First-principles data

Calculations on a Zn atom (bonded to 4 O; 2.72 Å from the defect) at an O vacancy holding one H (charge -1; as H on metal; the missing O was bonded to 1 In, 1 Ga and 2 Zn; nearest metals Ga at 1.2 Å, Ga at 1.7 Å, Ga at 2.8 Å, Zn at 3.0 Å and In at 3.3 Å) in a-InGaZnO₄ cooled at a rate of 3 × 10¹² K/s with HSE06 on r²SCAN geometries (remark: such values missed their lab check; a learned potential made the glass; it may ionize in a larger cell; metals trap two of the electrons, and in HSE06 such forms are almost never as stable as charge +1; the sign means little, as η is near 1) yield a ⁶⁷Zn quadrupolar coupling constant C_Q of 20.1 MHz.